Crystal  Functional  Remark  Result
WS$_2$/ZnPS$_3$ vdW heterojunction  r²SCAN+rVV10 with HSE06 band edges  this method failed a lab check: barrier for holes  valence-band offset (ZnPS$_3$ minus WS$_2$) -0.937 eV
ZnPS$_3$/ZrSSe vdW heterojunction  r²SCAN+rVV10 with HSE06 band edges  this method failed a lab check: barrier for holes  valence-band offset (ZrSSe minus ZnPS$_3$) 0.448 eV
CdPSe$_3$/MoS$_2$ vdW heterojunction  r²SCAN+rVV10 with HSE06 band edges  this method failed a lab check: barrier for holes  valence-band offset (MoS$_2$ minus CdPSe$_3$) 0.013 eV
PtTeSe/PdSe$_2$ vdW heterojunction  r²SCAN+rVV10 with HSE06 band edges  this method failed a lab check: barrier for holes  valence-band offset (PdSe$_2$ minus PtTeSe) -0.418 eV
Mo$_{0.25}$W$_{0.75}$S$_2$/HfSeS vdW heterojunction  r²SCAN+rVV10 with HSE06 band edges  this method failed a lab check: barrier for holes  valence-band offset (HfSeS minus Mo$_{0.25}$W$_{0.75}$S$_2$) -0.156 eV
PbBi$_2$Te$_4$/ZrSeS vdW heterojunction  r²SCAN+rVV10 with HSE06 band edges  this method failed a lab check: barrier for holes  valence-band offset (ZrSeS minus PbBi$_2$Te$_4$) -0.594 eV
HfNI on PtSe2  r²SCAN+rVV10 with HSE06 band edges  this method failed a lab check: barrier for holes  valence-band offset (PtSe$_2$ minus HfNI) -0.557 eV
WSSe/MoSe$_2$ vdW heterojunction  r²SCAN+rVV10 with HSE06 band edges  this method failed a lab check: barrier for holes  valence-band offset (MoSe$_2$ minus WSSe) -0.383 eV
arsenene on PtO2  r²SCAN+rVV10 with HSE06 band edges  this method failed a lab check: barrier for holes  valence-band offset (PtO$_2$ minus arsenene) -2.277 eV
HfNI on SnS  r²SCAN+rVV10 with HSE06 band edges  this method failed a lab check: barrier for holes  valence-band offset (SnS minus HfNI) 0.203 eV
WSTe/PdSe$_2$ vdW heterojunction  r²SCAN+rVV10 with HSE06 band edges  this method failed a lab check: barrier for holes  valence-band offset (PdSe$_2$ minus WSTe) -1.232 eV
GeS/InSe vdW heterojunction  r²SCAN+rVV10 with HSE06 band edges  this method failed a lab check: barrier for holes  valence-band offset (InSe minus GeS) -0.967 eV